Q: What does r²SCAN+rVV10 give for Ca-doped antipolar orthorhombic Pbca ZrO<sub>2</sub> with 6.25% Ca on the cation sites and 3.12% charge-compensating O vacancies on the O sites (epitaxial constraint: polar phase (001), biaxial strain +2%, orientation of lowest energy for this phase, 1 SQS, Zr<sub>30</sub>Ca<sub>2</sub>O<sub>62</sub>)?
A: The mean net Bader charge of Ca is 1.59 e, the mean net Bader charge of Zr is 2.68 e and the mean net Bader charge of O is -1.35 e.